DFT results

| formula | space group | system | functional | remark | defect formation energy [eV] |
|---|---|---|---|---|---|
| Si | - | neutral fluorine interstitial defect (F(i)), 32-atom supercell, elemental reference states | WC | doubtful: it includes the strain energy of another functional's geometry | -1.5 |
| rhombohedral GaAl4PAs4 | R3m | neutral antisite gallium on the phosphorus sublattice (Ga(P)), 40-atom supercell, elemental reference states | PET-OMat-S (machine-learned potential) | - | 3.1 |
| delafossite CuInO2 | R-3m | neutral antisite indium on the copper sublattice (In(Cu)), 28-atom supercell, elemental reference states | PET-OMat-S (machine-learned potential) | - | 0.2 |
| cubic CsKO | F-43m | neutral antisite potassium on the cesium sublattice (K(Cs)), 48-atom supercell, elemental reference states | AM05 | doubtful: it includes the strain energy of another functional's geometry | -0.4 |